According to RPBE at r2SCAN's lattice, Al substituting for Si adjacent to P substituting for Si in zinc-blende SiC (3C polytype, charge 0, Cs symmetry, atom: the defect's P, with 4 C as neighbours) has a single-atom (Einstein) wavenumber (stiffest axis, with all other atoms held) of 531 cm-1. According to r²SCAN, Cu substituting for Ga adjacent to O substituting for As in zinc-blende GaAs [#216] (charge -1, C3v symmetry, atom: the defect's O, with 3 Ga as neighbours) has a single-atom (Einstein) wavenumber (stiffest axis, with all other atoms held) of 388 cm-1, a single-atom (Einstein) wavenumber (middle axis, with all other atoms held) of 388 cm-1 and a single-atom (Einstein) wavenumber (softest axis, with all other atoms held) of 253 cm-1. According to r²SCAN, C substituting for O adjacent to W substituting for Hf in HfZrO4 [#7] (polar orthorhombic phase, Hf and Zr in alternate (001) planes, charge 0, at a 3-fold site of O, C1 symmetry, atom: the defect's C, with 1 W, 1 Hf, 1 Zr and 4 O as neighbours) has a single-atom (Einstein) wavenumber (stiffest axis, with all other atoms held) of 1043 cm-1, a single-atom (Einstein) wavenumber (middle axis, with all other atoms held) of 513 cm-1 and a single-atom (Einstein) wavenumber (softest axis, with all other atoms held) of 398 cm-1.